DFT results

aqueous H2O2 etch step on an oxidized Sn nitride surface (cluster Sn(OH)3-NHSn(OH)3, Sn-N bond broken, O-O bond kept), 3 further explicit waters, etchant at 1 mol/L, an alternative to the lowest path found, a path on which the metal first binds the new group
functional: ωB97M-V/C-PCM//B3LYP-D4
remark: this method missed its lab check; rough, as a constrained structure stands in for a saddle; the metal has fewer neighbors than in many solids, so may react far more easily than its film; the metal may hold too few waters; ωB97M-V's barriers on metals are below measured ones; forms with a further bridge, which can be much lower, were left out
ΔG‡(25 °C, largest rise from reactants or any earlier minimum): 68.2 kJ/mol

hydroxylated α-cristobalite SiO2(101) (single silanols, 4.9 OH/nm²), reaction Sn-O-H* + LaCp3 → Sn-O-La(C5H5)2* + CpH (next cycle's ligand exchange; following O-H* + SnCl4 → O-SnCl3* + HCl and then O-SnCl3* + H2O → O-SnCl2(OH)* + HCl and then O-SnCl2(OH)* + H2O → O-SnCl(OH)2* + HCl and then O-SnCl(OH)2* + H2O → O-Sn(OH)3* + HCl; the grafted Sn is bonded to one O and one OH of the surface), 1.63 nm² cell
functional: rev-vdW-DF2//r2SCAN+rVV10
remark: not checked against measurements; the starting surface has a lower form
reactant Ead (negative for exothermic adsorption): -1.39 eV
reaction energy from separated reactants to separated products: -0.16 eV
reaction energy from separated reactants to separated products at the most favorable site found: -0.74 eV
reaction energy ΔE from non-interacting reactants to adsorbed products, desorption not included: -1.17 eV
ΔE for desorption of the volatile product: 1.00 eV